First-principles data

[r²SCAN] the 180° domain wall on (010) in polar orthorhombic (Pca21) ZrO2, with the tetragonal pattern kept and the polar layers shifted by half a cell, at +1% biaxial strain across the polar axis (remark: not checked against measurements): domain wall energy per unit area = 227 mJ/m², barrier for the whole wall to move one step, with oxygen staying in its cation tetrahedron = 49.3 mJ/m², polarisation jump ΔP across the wall, oxygen not leaving its cation tetrahedron = 94.6 μC/cm2
[HSE06 on r²SCAN+rVV10 geometries] the 180° domain wall on (010) in polar orthorhombic (Pca21) Hf0.5Zr0.5O2, with the tetragonal pattern reversed and the polar layers in register, which is locally Pbca, cations ordered in planes that alternate along b (remark: not checked against measurements): domain wall energy per unit area = -10.1 mJ/m², barrier for the whole wall to move one step, with oxygen staying in its cation tetrahedron = 561.2 mJ/m²
[HSE06 on r²SCAN+rVV10 geometries] (100)-oriented 180° domain boundary in polar orthorhombic HfO2, space group Pca2_1, with the tetragonal pattern kept and the polar layers in register, at -2% biaxial strain across the polar axis (remark: not checked against measurements): domain wall energy per unit area = 267.6 mJ/m², barrier for the whole wall to move one step, with oxygen staying in its cation tetrahedron = 89.4 mJ/m²
[r²SCAN on r²SCAN+rVV10 geometries] (010)-oriented 180° domain boundary in polar orthorhombic Zr0.875Ti0.125O2, space group Pca2_1, with the tetragonal pattern kept and the polar layers in register, one random arrangement of 216 sites (remark: not checked against measurements; the walls aren't all flat): domain wall energy per unit area = 171 mJ/m²
[HSE06 on r²SCAN+rVV10 geometries] the 180° domain wall on (11-20) in R3c LiNbO3, the Y wall, at +1% biaxial strain across the polar axis (remark: not checked against measurements): domain wall energy per unit area = 180.6 mJ/m², Ea for one-step motion of the whole domain wall, per unit area = 33.2 mJ/m²
[GGA-PBEsol] the 180° domain wall on (110) in tetragonal BaTiO3, at -3% biaxial strain across the polar axis (remark: not checked against measurements): domain wall energy per unit area = 42.8 mJ/m², Ea for one-step motion of the whole domain wall, per unit area = 109.6 mJ/m², change in polarization across the domain wall = 110.7 μC/cm2
[r²SCAN on r²SCAN+rVV10 geometries] (11-20) 180° domain wall in wurtzite Al0.917Mg0.042Ti0.042N, the armchair inversion boundary, one random arrangement of 240 sites (remark: not checked against measurements): domain wall energy per unit area = 265 mJ/m², average domain wall migration barrier per unit area for a one-step advance of a flat wall = 289 mJ/m²
[r²SCAN] (10-10) 180° domain wall in wurtzite SiC, the zigzag inversion boundary IDB*, at +4% biaxial strain across the polar axis (remark: not checked against measurements): domain wall energy per unit area = 378 mJ/m², Ea for one-step motion of the whole domain wall, per unit area = 858.1 mJ/m², change in polarization across the domain wall = 353.0 μC/cm2
[LDA on r²SCAN+rVV10 geometries] (010)-oriented 180° domain boundary in polar orthorhombic Zr0.75Hf0.25O2, space group Pca2_1, with the tetragonal pattern reversed and the polar layers in register, which is locally Pbca, cations ordered with one Hf in each 12-atom cell (remark: not checked against measurements): domain wall energy per unit area = -29.6 mJ/m², Eb for moving the whole wall by one step via oxygen crossing the cation plane = 221.2 mJ/m²
[r²SCAN+rVV10] (10-10) 180° domain wall in wurtzite Al0.833Zn0.083Hf0.083N, the zigzag inversion boundary IDB*, one random arrangement of 216 sites (remark: not checked against measurements): domain wall energy per unit area = 217 mJ/m², average domain wall migration barrier per unit area for a one-step advance of a flat wall = 366 mJ/m²
[PBEsol on r²SCAN+rVV10 geometries] the 180° domain wall on (010) in polar orthorhombic (Pca21) Hf0.375Zr0.625O2, with the tetragonal pattern reversed and the polar layers in register, which is locally Pbca, one random arrangement of 168 sites (remark: not checked against measurements): domain wall energy per unit area = -19 mJ/m², mean barrier for the wall to move one step, held flat (with oxygen staying in its cation tetrahedron) = 521 mJ/m²
[r²SCAN on r²SCAN+rVV10 geometries] the 180° domain wall on (10-10) in wurtzite Al0.796Sc0.204N, the zigzag inversion boundary IDB*, one random arrangement of 216 sites (remark: not checked against measurements): domain wall energy per unit area = 183 mJ/m²